Simulation summary

Task: estimate the HSE06 result for LuHgF3 (Pm-3m).
Answer: theoretical bandgap energy 3.89 eV

Q: What does HSE06 give for Sr3Lu2O5Br2 (#139)?
A: The theoretical bandgap energy is 4.83 eV.

Q: What does PBE give for CsBaBr3 (#63)?
A: The theoretical bandgap energy is 4.46 eV.

Q: What does r2SCAN+rVV10 give for Cs2HgZnCl6 (#225)?
A: The theoretical bandgap energy is 0.88 eV.

Q: What does r²SCAN give for Pd3Bi (#123)?
A: The theoretical bandgap energy is 0.00 eV.

Task: estimate the r²SCAN result for Sr2LaSiCl3 (P4/mmm).
Answer: theoretical bandgap energy 0.00 eV

Task: estimate the an optimally tuned hybrid with spin-orbit coupling result for Hg2SnSe4 (#82).
Answer: theoretical bandgap energy 0.96 eV

Q: What does r²SCAN give for KBaGeSi3 (#4) (NSP calculation)?
A: The theoretical bandgap energy is 0.00 eV.